Computed values

[r²SCAN shifted to the HSE06 gap] NaEuSiO4 [Pnma]: refractive index in the long-wavelength limit = 1.70, electronic contribution to the dielectric constant = 2.88, refractive index at 589 nm = 1.73, long-wavelength Δn = 0.069, Δn(589 nm) = 0.081, Abbe number Vd = 23